formula & symmetry & system & method & remark & WF [eV] \\
\hline
(110) Ti4MoCo3 surface & #123 & 10.7 Å thin film & HSE06 & - & 4.34 \\
(110) ZrPdNiSn surface & #216 & 4.5 Å thin film & vdW-DF3-opt2 & - & 4.36 \\
(110) MgYAuAg surface & #216 & 9.7 Å thin film & PBEsol & - & 3.43 \\
Mg3Y3Zn2Al & - & thin film exposing the (10-10) face, thickness t ≈ 13 Å (ordered-cell indices) & HSE06 & doubtful: the cells may differ in a second way, such as a distortion that only some of them made, so their differences needn't come from the stated change & 3.15 \\
(001) ZrPtGa2 surface & #62 & 14.8 Å thin film & PBEsol & - & 4.00 \\
(100) SrIrBN surface & #129 & 16.9 Å thin film & r2SCAN+SOC & - & 3.57 \\
(11-20) Hf3N surface & #182 & 8.3 Å thin film & optPBE-vdW & - & 3.57 \\
(110) LaPtGe3 surface & #10 & 12.0 Å thin film & OFR2 & - & 3.67 \\
Fe2HfSi2 & Pbcm & (010) surface, 13.9 Å film & PBEsol & doubtful & 4.24 \\
PtAu8Ag6 & R-3 & (10-11) surface, 11.7 Å film & r2SCAN+SOC & - & 4.55 \\
(101) Sr4SnP surface & #123 & 4.4 Å thin film & MS-B86bl & - & 2.04 \\
(100) Na3CrO4 surface & #121 & 12.5 Å thin film & r2SCAN+rVV10 & - & 3.32 \\
(10-10) SrIn5 surface & #191 & 17.9 Å thin film & HSEsol & - & 4.09 \\
Nb4SiBi2 & I4/mcm & (100) surface, 10.5 Å film & rev-vdW-DF2 & - & 4.51 \\
Y5RuAg4 & - & thin film exposing the (101) face, thickness ≈ 10 Å, indices referred to the ordered cell, Zn substituted for the outermost Ag & PBEsol & - & 3.46 \\
ScNiSn & P-62m & (10-10) surface, 12.3 Å film & BEEF-vdW & - & 3.86 \\
(001) La2Rh2Zn surface & #15 & 11.5 Å thin film & rVV10 & - & 3.75 \\
NbRu3 & - & thin film exposing the (0001) face, around 9 angstroms thick, outermost ruthenium swapped out for platinum & mTASK & - & 4.70 \\
(010) RuIrCo3 surface & #44 & 5.3 Å thin film & r2SCAN & doubtful & 4.71 \\
Au2Cu & - & thin film exposing the (001) face, around 11 Å in thickness & HISS & - & 4.99 \\
(010) Ag2Te3 surface & #71 & 4.3 Å thin film & PBEsol+D3(BJ) & - & 4.16 \\
ScZr5Ru4 & P4/mmm & (110) surface, 9.2 Å film & PBEsol & - & 4.01 \\
U2Co3Si & P63/mmc & (10-10) surface, 4.4 Å film & rVV10 & - & 3.74 \\
(110) Mg3ZnAl surface & #12 & 16.7 Å thin film & r2SCAN-L & - & 3.77 \\